DFT results

Q: What does r2SCAN give for NaCl-type copper(I) chloride?
A: The electron density-of-states effective mass is 0.28 m₀, the conduction-band effective DOS at 300 K is 3.7e+18 cm⁻³, the effective mass (holes) is 1.1 m₀, the density of states effective mass of holes is 8.8 m₀, the valence band effective density of states N_v at 300 K is 6.5e+20 cm⁻³ and the energy separation ΔE to the next valence band is 0.00 eV.
Measurements on CuCl (F-43m) find a hole mass of 2 m_e.

Task: estimate the r²SCAN+rVV10 result for AuI2Li in No. 166.
Answer: electron density-of-states effective mass 0.60 m₀, conduction-band effective DOS at 300 K 1.2e+19 cm⁻³, CB1–CB2 separation 2.64 eV, effective mass (holes) 1.0 m₀, density of states effective mass of holes 3.9 m₀ and valence band effective density of states N_v at 300 K 2e+20 cm⁻³

Q: What does r²SCAN+U+rVV10 give for CaCl8Co2Cs in No. 2?
A: The electron density-of-states effective mass is 14 m₀, the conduction-band effective DOS at 300 K is 1.3e+21 cm⁻³, the separation between the lowest conduction band and the next one of the same spin is 2.56 eV, the effective mass (holes) is 8.4 m₀, the density of states effective mass of holes is 8.7 m₀ and the valence band effective density of states N_v at 300 K is 6.4e+20 cm⁻³.

Q: What does r2SCAN give for Na2Ti4O9 in C2/m?
A: The electron density-of-states effective mass is 5.8 m₀, the conduction-band effective DOS at 300 K is 3.5e+20 cm⁻³, the CB1–CB2 separation is 0.11 eV, the effective mass (holes) is 29 m₀, the density of states effective mass of holes is 23 m₀ and the valence band effective density of states N_v at 300 K is 2.9e+21 cm⁻³.